First-principles data

With rev-vdW-DF2, we obtain for Ir(C$_{2}$H$_{4}$)$_{2}$(acac)* on Ir(211) (acac: acetylacetonate) a shortest bond between an Ir atom of the adsorbate and an Ir atom of the surface of 2.69 Å, a shortest C–Ir bond length between adsorbate and surface of 2.21 Å, a shortest H–Ir bond length between adsorbate and surface of 1.77 Å, a shortest O–Ir bond length between adsorbate and surface of 2.07 Å, a largest Ir-C bond length inside the adsorbate of 2.16 Å and an intra-adsorbate C–H bond length of 1.23 Å.